Simulation summary

* B1 PbS, substitutional hydrogen impurity at the sulfur site (H_S): DFT-HSE06 nearest-neighbour distance dNN of H (neighbour: Pb), charge +1 2.26 Å, H displacement from the ideal lattice site, charge state +1 0.96 Å